Calculated properties

At the ωB97X-D3(BJ) level, gaseous Pt(CO)2(PH3)⁻ (doublet, anion of: dicarbonyl(phosphine)platinum) shows a Pt-C distance (center to ligand) of 1.896 Å, a Pt-P distance of 2.254 Å, a C-Pt-C angle of 136 degrees and a C-Pt-P angle of 112 degrees.
According to ωB97X-D3(BJ), the gas-phase protolysis Pt(MeCp)(CH3)3 + HCOOH → Pt(HCOO)(MeCp)(CH3)2 + CH4 has a Pt-C distance (reacting bond in the first reactant) of 2.05 Å, a Pt-C Mayer bond order (reacting bond in the first reactant) of 0.95, a Hirshfeld charge on the Pt in the first reactant of 0.49 e, a H-O distance (reacting bond in the second reactant) of 0.97 Å and a H-O Mayer bond order (reacting bond in the second reactant) of 0.95.
At the PBE0-D3(BJ) level, gaseous Pt(CO)3 shows a Pt-C distance (centre to ligand) of 1.922 Å, an intrinsic atomic orbital charge on the central Pt of 0.50 e and a Bader charge on the central Pt of 0.29 e.
According to ωB97X-D3(BJ), gaseous PtMe2 (name: dimethylplatinum) has a Pt-C distance (center to ligand) of 1.971 Å and a C-Pt-C angle of 102 degrees.